DFT results

When Ca5Pd2 (space group C2/c) is calculated with HSE, the average DOS within approximately ±0.4 eV of the Fermi level is 0.486 states/eV per atom. When the (010) surface of Sc6GeS5 (space group C2/m) (11.0 Å film) is calculated with GGA-PBEsol, the average DOS within approximately ±0.2 eV of the Fermi level is 0.535 states/eV per atom. When zircon-type scandium vanadate(110) (4.8 Å film) is calculated with vdW-DF3-opt2, the EA is 5.14 eV. When trigonal GaSiO3 (space group P-31m) is calculated with MS-B86bl (remark: doubtful: it includes the strain energy of another functional's geometry), the formation energy per atom is -2.15 eV per atom. We ran r²SCAN on Zn_Cu in tetragonal ordered CuGa0.5Al0.5Te2 (space group I-42m) (1 in 8) and found that its lattice parameter along the a axis is 6.110 Å, its c-axis length is 11.96 Å, its average distance from the dopant site to its 4 nearest neighbors is 2.651 Å and its atomic volume change ΔΩ/Ω_0 is 1.847 %. We ran PET-MAD-S 1.6 (machine-learned potential) on Al_Ga (site 2 of 5) in triclinic ordered In0.375Ga0.625As0.875Sb0.125 (space group P1) (1 in 10) and found that its substitution energy E_sub is -0.33 eV. When tetragonal Co3Zn (space group P4/mmm) is calculated with PET-OMat-S (machine-learned potential), the min. optical phonon freq. at Γ (imag. as negative) is 139.9 cm^-1. We ran SOGGA on BaAu3Si (space group C2/m) and found that its average DOS within approximately ±0.4 eV of the Fermi level is 0.418 states/eV per atom. When trigonal ordered LiBa0.5Ca0.5P(11-20) (space group P-3m1) (11.0 Å film) is calculated with LDA, the ionisation energy is 3.60 eV. When orthorhombic ordered In0.2Ga0.2Al0.6Sb(010) (space group Imm2) (6.6 Å film) is calculated with PET-OMat-S (machine-learned potential), the surface energy is 0.49 J m-2. We ran r2SCAN+D3(BJ) on Y_La in monoclinic LaScGeO5 (space group C2/c) (1 in 4) and found that its calculated largest eigenvalue gap in the neighborhood of the Fermi level is 4.549 eV and its calculated gap between the highest occupied and lowest unoccupied levels is 4.549 eV. When SrCaSn2Te4 (space group P2/m) is calculated with optB88-vdW, the calculated largest eigenvalue gap in the neighborhood of the Fermi level is 1.171 eV and the calculated gap between the highest occupied and lowest unoccupied levels is 1.171 eV. We ran r²SCAN on H_i⁰ in monoclinic Ag5Cu6Al (space group Cm) (36-atom cell) and found that its max. displacement of host atoms is 0.113 Å. We ran LDA on a neutral Sc vacancy in Sc2Zn2Sn (space group P4/mbm) (30-atom cell) and found that its average DOS within approximately ±0.4 eV of the Fermi level is 0.642 states/eV per atom. We ran HISS on cubic TiIrZn2 (space group F-43m) and found that its average DOS within approximately ±0.4 eV of the Fermi level is 0.505 states/eV per atom. We ran GGA-PBEsol on tetragonal HfTaSi(100) (space group P4/nmm) (11.3 Å film) and found that its calculated VBM–CBM gap is 0.00 eV.